Compound & Case & Functional & Shortest bond length from V to the ligand's carboxyl O [Å] & Longest bond length from V to the ligand's carboxyl O [Å] & Shortest bond length from V to water [Å] & Longest bond length from V to water [Å] \\
\hline
[V(C$_{3}$H$_{2}$O$_{4}$)(H$_{2}$O)$_{4}$]⁺ dissolved in water & octahedral, triplet, ligand bound by 2 carboxyl O; ligand, in any protonation state: malonate & B3LYP-D4/C-PCM with no outer waters & 1.922 & 1.935 & 2.065 & 2.077 \\